First-principles data

Ba$_{3}$Sr$_{3}$ScInIr$_{2}$O$_{12}$ (No. 155), (21-31)-oriented surface by r²SCAN (remark: may be polar) => E$_{surf}$ 1.15 J/m2
Mo$_{2}$Ni$_{21}$B$_{6}$ (No. 225), (100)-oriented surface by r²SCAN => E$_{surf}$ 2.71 J/m2
CuCd$_{2}$ZnS$_{4}$ (No. 121), (102)-oriented surface by r²SCAN => E$_{surf}$ 0.45 J/m2
BaMg$_{2}$Bi$_{2}$ (No. 139), (001)-oriented surface by r²SCAN+rVV10 (remark: may be polar) => E$_{surf}$ 1.01 J/m2
Hf6Ta3Sn4C6 (P-3m1), (0001) surface by DFT-LDA => E$_{surf}$ 0.70 J/m2
phosphorus(III) oxide (No. 2), (010)-oriented surface by r²SCAN+rVV10 => E$_{surf}$ 0.73 J/m2
Nb$_{2}$VS$_{4}$ (No. 58), (100)-oriented surface by r²SCAN => E$_{surf}$ 1.47 J/m2
high-pressure δ-divanadium pentoxide, (100)-oriented surface by r²SCAN+U+rVV10 => E$_{surf}$ 0.64 J/m2
bismuth sesquioxide (No. 5), (111)-oriented surface by r²SCAN => E$_{surf}$ 0.43 J/m2
Mo$_{3}$N$_{5}$ (No. 63), (001)-oriented surface by r²SCAN+rVV10 (remark: perhaps lowered by a distortion) => E$_{surf}$ 1.26 J/m2
RhPdAuIn2 (Cmmm), (311) surface by r²SCAN+rVV10 => E$_{surf}$ 1.33 J/m2
MgCu$_{3}$ (No. 160), (0001)-oriented surface by r²SCAN => E$_{surf}$ 1.38 J/m2
HfNb$_{2}$O$_{6}$ (No. 136), (101)-oriented surface by r²SCAN => E$_{surf}$ 1.14 J/m2
Na7O2(PO4) (Pna21), (100) surface, another cut by r²SCAN => E$_{surf}$ 0.52 J/m2
Fe5Co6Si (Immm), (123) surface by r²SCAN => E$_{surf}$ 2.55 J/m2
RuPtAs (No. 225), (211)-oriented surface by r²SCAN+rVV10 => E$_{surf}$ 1.90 J/m2
Mg$_{2}$Cu$_{3}$Be (No. 212), (110)-oriented surface by r²SCAN => E$_{surf}$ 1.48 J/m2
LiSiB$_{6}$ (No. 64), (021)-oriented surface by r²SCAN (remark: may be polar) => E$_{surf}$ 2.52 J/m2
perovskite SrIrO$_{3}$, (101)-oriented surface by r²SCAN => E$_{surf}$ 1.30 J/m2
Mg3BSb3 (P63/m), (21-30) surface by r²SCAN+rVV10 => E$_{surf}$ 0.40 J/m2
Li$_{8}$TaO$_{6}$ (No. 2), (01-1)-oriented surface by r²SCAN => E$_{surf}$ 0.05 J/m2
B$_{2}$AsP (No. 33), (120)-oriented surface by r²SCAN => E$_{surf}$ 1.41 J/m2
SmTc$_{2}$Si$_{2}$ (No. 139), (105)-oriented surface by r²SCAN => E$_{surf}$ 1.81 J/m2
Be$_{2}$GaPN$_{4}$ (No. 82), (110)-oriented surface by r²SCAN => E$_{surf}$ 3.01 J/m2